- Ta2NbAsP2 (Amm2), (010) surface, 10.0 Å film: r2SCAN+D3(BJ)-ATM (remark: doubtful) work function 4.28 eV
- orthorhombic WV2IrO8 (010) (Imm2, orthorhombic), 9.9 Å thick film: HSE theoretical band gap 0.00 eV